- C10H10N6 (P-1): r²SCAN+rVV10 modulus of rigidity (G) 5.0 GPa, modulus of elasticity in tension 13.1 GPa, Poisson's ratio ν 0.31, crystal density 1.45 g/cm3, incompressibility K 10.2 GPa, A_U 3.0
- tetragonal Sc5Ir4Ga intermetallic (P4/mmm, tetragonal): r2SCAN electric field gradient V_zz at Ga 1.82 ×10²¹ V/m², η_Q(Ga) 0.00, magnitude of the Ga quadrupole coupling constant 7.54 MHz, frequency of the uppermost Ga NQR line 3.77 MHz
- orthorhombic Ba2OBr2 (Ibam, orthorhombic): HSE06 calculated bandgap 4.4 eV
- triclinic Mn5Cr(PO4)6 (P1, triclinic): r²SCAN+U DOS effective mass m_d* of the conduction band 1.6 m_0, N_C (300 K) 5.1e+19 cm⁻³, spacing of the two lowest conduction bands in the spin channel of the CBM 0.46 eV, absolute energy difference between the majority- and minority-spin conduction band edges 0.25 eV, m_h 4.1 m_0, m_dh* 4.4 m_0